DFT results

Compound & Symmetry & Theory & Enthalpy of formation [eV/atom] \\
\hline
CaPd$_{2}$Bi & Fm$\bar{3}$m & DFT (r2SCAN) & -0.6 \\
PdBiSb & P213 & DFT (r2SCAN) & -0.3 \\
Na2CoCl6 & P21/c & r²SCAN+U & -1.2 \\
C4H10ClNO & P-1 & r²SCAN+rVV10 & -0.3 \\
YMg2Rh2 & P4/mbm & DFT (r2SCAN) & -0.5 \\
Mn$_{4}$Zn$_{2}$CN & P$\bar{3}$m1 & DFT (r2SCAN) & -0.2 \\
Ba$_{2}$Ni$_{7}$P$_{4}$ & Pmn2$_{1}$ & DFT (r2SCAN) & -0.7 \\
C12H10Cl2CuN2O5 & P-1 & r²SCAN+rVV10 & -0.4 \\
CdGa$_{2}$Se$_{2}$S$_{2}$ & C2 & r²SCAN+rVV10 & -0.8 \\
K$_{4}$La$_{3}$PuO$_{8}$ & R$\bar{3}$m & DFT (r2SCAN) & -2.8 \\
Sc$_{3}$Rh$_{7}$P$_{4}$ & C2/m & DFT (r2SCAN) & -1.2 \\
Ru-1212 (Ru-1212) & P4/mbm & r²SCAN+U & -2.2 \\
ZrTiAgAu & P4mm & DFT (r2SCAN) & -0.3 \\
HfPdCuIn & F$\bar{4}$3m & DFT (r2SCAN) & -0.5 \\
Er4RhIn & F-43m & DFT (r2SCAN) & -0.7 \\
TlGaCl$_{5}$ & P$\bar{1}$ & r²SCAN+rVV10 & -1.2 \\